Simulation summary

r2SCAN ΔSCF on r2SCAN+rVV10 geometries predicts that a C atom (in C8H11O2Si; bonded to 3 H and O; one of 2 alike) of the adsorbed product of the step O-H* + SiPh(OMe)3 → O-SiPh(OMe)2* + MeOH on amorphous SiO2 with 4.1 OH per nm² (coverage 0.69 per nm²) (remark: not checked against measurements; one small patch, and a learned potential made the glass; the surface is metastable, as it has a lower form; the product may have lower forms) has a carbon 1s core-level binding-energy shift relative to C bonded to 3 H and O in gaseous C6H5Si(OCH3)3 of 0.29 eV.